First-principles data

r²SCAN shifted to the HSE06 gap predicts that monoclinic Na3Bi2ScS6 (#12) has a refractive index at 589 nm (perpendicular to the ab plane) of 2.69, a refractive index at 589 nm (along a) of 3.12 and a refractive index at 589 nm (along b) of 3.12. r²SCAN+U shifted to the HSE06 gap predicts that orthorhombic K2MoO2(PO4) (#42) has a refractive index at 589 nm (along a) of 1.76, a refractive index at 589 nm (along b) of 2.04 and a refractive index at 589 nm (along c) of 1.78. r²SCAN+U shifted to the HSE06 gap predicts that ZnMnO(AsO4) (Pnma) has a refractive index at 589 nm (along a) of 1.86, a refractive index at 589 nm (along b) of 2.05 and a refractive index at 589 nm (along c) of 1.94. r²SCAN shifted to the HSE06 gap gives orthorhombic LiY4AgO8 (#65) a refractive index at 589 nm (along a) of 2.27, a refractive index at 589 nm (along b) of 1.94 and a refractive index at 589 nm (along c) of 2.27.